Calculated properties

* Hf3Si2 [P4/mbm], substitutional Sb on the Si site (Sb_Si), 1/12 substitution: r2SCAN-L DOS within ~0.4 eV of EF 0.624 states/eV per atom
* BaPd2P4 [I4/mmm], substitutional O on the P site (O_P), 1/16 substitution: r²SCAN DOS within ~0.4 eV of EF 0.239 states/eV per atom
* KSrNb2O6 [Cmmm], substitutional C on the O site (C_O) (site 1 of 2), 1/18 substitution: PBEsol DOS within ~0.4 eV of EF 0.127 states/eV per atom
* FeNi2GeO6 [R3], substitutional Al on the Ge site (Al_Ge), 1/4 substitution: r²SCAN (remark: doubtful: the cells may differ in a second way, such as a distortion that only some of them made, so their differences needn't come from the stated change) DOS within ~0.4 eV of EF 0.202 states/eV per atom
* B2 RhIn, substitutional Pb on the Rh site (Pb_Rh), 1/16 substitution: HSE06 DOS within ~0.4 eV of EF 0.403 states/eV per atom
* Ba2Zn4In3Sn [P-4m2], Au substituting for Zn (site 2 of 3), 1 in 16: vdW-DF3-opt1 DOS within ~0.4 eV of EF 0.438 states/eV per atom
* CoFe [P4mm]: PBEsol DOS within ~0.4 eV of EF 0.836 states/eV per atom, spin polarization near the Fermi level -54.89 %, maximum site-projected spin moment 2.761 μ_B; vs experiment: Fe0.5Co0.5 (B2, Pm-3m): ordered moment 3 μB (for Fe, ordered alloy, approximate value, polarised neutron diffraction)
* La9Ru4In5 [I4/mmm], substitutional Zn on the In site (Zn_In) (8-fold site), 1/10 substitution: HSE06 DOS within ~0.4 eV of EF 0.557 states/eV per atom
* ScHfCoZn [P4mm], substitutional Zr on the Hf site (Zr_Hf), doped with 25% zirconium: MS-B86bl DOS within ~0.4 eV of EF 0.577 states/eV per atom, spin polarization near the Fermi level 14.16 %
* MgCo6GaC2 [Fm-3m]: PBEsol DOS within ~0.4 eV of EF 0.838 states/eV per atom, spin polarization near the Fermi level -11.52 %, maximum site-projected spin moment 0.177 μ_B
* Sc6SiS5 [C2/m]: EV93 DOS within ~0.4 eV of EF 0.442 states/eV per atom
* L12 CrPt3 [Pm-3m], substitutional Fe on the Pt site (Fe_Pt), 1/24 substitution: HSEsol DOS within ~0.4 eV of EF 0.555 states/eV per atom, spin polarization near the Fermi level 24.55 %, net μ_spin per cell 30.12 μ_B, maximum site-projected spin moment 3.453 μ_B